Simulation summary

[PBEsol+U] rhombohedral HfMnO3 (R3c), (0001) plane strained biaxially by +0.75%: largest atomic spin magnetic moment = 4.581 Bohr magnetons